- OsTi3Si3 (Cmcm): r2SCAN calculated band gap 0.00 eV
- CsRbLiPO4 (Pnma): r2SCAN calculated band gap 5.39 eV
- Cu2MgIn2S5 (Cm): HSE06 calculated band gap 1.30 eV
- InCdPSe (R3m): DD-r2SCANH with spin-orbit coupling calculated band gap 1.50 eV
- AcAl2N3 (Cmc21): HSE06 calculated band gap 3.34 eV
- ZnSF2 (R3): HSE06 calculated band gap 3.90 eV
- ZnMg2Te3 (Imm2): HSE06 calculated band gap 2.86 eV
- RaBa3SrO9 (P4/nmm): HSE06 calculated band gap 3.78 eV
- Ta3IrIn3Bi8SbO28 (P1): HSE06 calculated band gap 2.36 eV
- Ni5TaTeSe (Cmmm): r2SCAN+rVV10 calculated band gap 0.00 eV
- AlMgBaLiSiN4 (P42): HSE06 calculated band gap 2.86 eV
- Ba2CaLa5Ga12 (R-3m): r2SCAN+rVV10 calculated band gap 0.00 eV